Na2Mg3Pb2 [R-3m, rhombohedral] by r²SCAN → cell volume per atom 26.8 Å³/atom
AgGeBr3 [P1, triclinic] by r2SCAN+rVV10 → magnetic moment 0.00 μB per atom
Ca3IrO5 [Pnnm] by r2SCAN+rVV10 → ΔHf -2.50 eV/atom
NbVS6 [Pm, monoclinic] by r2SCAN+rVV10 → D_calc 3.76 g/cc, decomposition energy ΔEd (compound minus competing phases) 29 meV/atom, atomization energy per atom 4.64 eV/atom
NiAl2TiO6 [R3] by r²SCAN → G 116 GPa, tensile modulus 299 GPa
Si2CO6 [R-3] by r2SCAN+rVV10 → magnetic moment 0.00 μB per atom
Rb3K11(Se3)(PO4)4(112) slab [P1, triclinic] by r²SCAN (remark: perhaps lowered by a distortion) → surface energy per unit area 0.29 J m⁻²
VMn3C [P4/mmm, tetragonal] by r²SCAN → bulk modulus B 125 GPa
InAl4N5(10-1) slab [P21, monoclinic] by r²SCAN → surface energy per unit area 2.19 J m⁻²
CuPdO2 [P42/mmc] by r2SCAN+U → ΔHf -0.75 eV/atom
Co2AlSi2 [P3m1, trigonal] by r²SCAN → D_calc 5.55 g/cc, decomposition energy ΔEd (compound minus competing phases) -23 meV/atom, atomization energy per atom 4.96 eV/atom, Fermi-level density of states 0.27 per eV per atom
GaReI6 [P6322, hexagonal] by r2SCAN+rVV10 → D_calc 5.46 g/cc, decomposition energy ΔEd (compound minus competing phases) 114 meV/atom, atomization energy per atom 2.66 eV/atom
Fe3RhSi4 [R3, rhombohedral] by r²SCAN (remark: the magnetic order is undecided) → magnetic moment 0.40 μB per atom
Sc2Au4ZnAl(312) slab [P4/mmm, tetragonal] by r²SCAN → work function φ 4.03 eV
InAlS3 [P61] by r²SCAN → bulk modulus B 32 GPa
AlRe4O12 [P21/c, monoclinic] by r²SCAN → bulk modulus B 170 GPa